r2SCAN meta-GGA run on Zr6P2O (space group C2/m) finished: resistivity at 300 K of a square wire 8 nm wide in r2SCAN, with any correction for spin-orbit coupling = 64.0 μΩ cm, Drude lifetime of the electrons at 300 K in r2SCAN, with any correction for spin-orbit coupling = 10.2 fs, phonon-limited resistivity at 77 K by Ziman's formula in r2SCAN, with any correction for spin-orbit coupling = 8.19 μΩ cm, plasma energy in r2SCAN, with any correction for spin-orbit coupling = 2.82 eV, rise of the phonon-limited resistivity with temperature at 300 K in r2SCAN, with any correction for spin-orbit coupling = 0.376 % per K, ratio of the highest to the lowest resistivity by direction in r2SCAN, with any correction for spin-orbit coupling = 2.54
r2SCAN meta-GGA run on Ta2Ru6B (space group Fm-3m) finished: formation energy = -0.37 eV per atom
r²SCAN, with independent particles run on Mn2Co (space group I4/mmm) finished: film's extinction coefficient k at 365 nm = 3.58, film's refractive index n at 365 nm = 2.88
r²SCANh run on 4H-ZnS finished: computed least direct gap = 3.41 eV, density = 4.13 g/cm³, energy above competing phases = -619 meV/atom [experimental value: band gap 3.85 eV (4H); ZnS (phase not stated): density 4.09 g/cm³ (300 K)]